With r²SCAN+rVV10, we obtain for the reaction SiH2Cl2(g) → SiHCl2* + H* (dissociative adsorption; SiHCl2 goes to the Sn atom and H to the Si atom) at the two atoms of one dimer (bare Si and bare Sn) on 2×1-reconstructed clean Si(001) (2.36 nm² supercell) (remark: the saddle covers only part of the step) a transition-state interatomic distance of the Si–Sn bond made in the reaction of 3.37 Å, a transition-state interatomic distance of the H–Si bond made in the reaction of 1.57 Å, a R(Si-H) in the transition-state geometry, bond broken of 1.85 Å and a νi(TS), lower bound of 151 cm⁻¹.